Simulation summary

Calculations on monoclinic Al₅GaP₂As₄ (space group Cm) with HSE06@PBE yield a calculated electronic band gap of 2.10 eV. Calculations on monoclinic Pb₃SnI₈ (space group P2/m) with r²SCAN+D3(BJ) yield an electron effective mass m* of 0.36 mₑ. Calculations on Zn substituting for Cu in Cu2O (space group Pn-3m) (1 in 32) with revPBE (remark: doubtful: it includes the strain energy of another functional's geometry) yield a ΔE_sub of 0.14 eV. With PBEsol, we obtain for a neutral Re vacancy (VRe) (site 1 of 2) in hexagonal HfRe₂ (space group P6₃/mmc) (Re-rich case, periodic cell with 36 atoms) an E_f of 3.31 eV. With PBE, we obtain for hexagonal BiCu (space group P6₃/mmc) an atomic volume of 22.0 Å^3/atom. Calculations on Sb at the Sn position (SbSn) (site 1 of 2) in tetragonal BeCdSn₂P₄ (space group I4̄) (1 in every 8 substituted) with r²SCAN+D3(BJ) yield a ΔE_sub of 1.62 eV. Calculations on hexagonal LaYH₆O₆ (space group P6̄) with PBEsol yield an atomic volume of 9.1 Å^3/atom. Calculations on monoclinic Cd₂InGa₃S₈ (space group C2) with r²SCAN yield an electron effective mass m* of 0.24 mₑ. Calculations on the orthorhombic Ga₃As₂Sb(1 0 0) surface (space group Imm2) (4.1 Å thick) with PET-MAD-S 1.6 (machine-learned potential) yield a γ_surf of 0.51 J/m². With LDA, we obtain for the rocksalt SnTe(0 0 1) surface (15.7 Å thick) an ionization potential of 4.33 eV. Calculations on the rhombohedral Bi₂O₃(0001) surface (space group R3̄c) (6.9 Å thick) with PBEsol yield an EA of 1.95 eV. With PBEsol, we obtain for the orthorhombic PtGe₂(0 1 0) surface (space group Pnnm) (12.4 Å thick) a work function φ of 4.62 eV.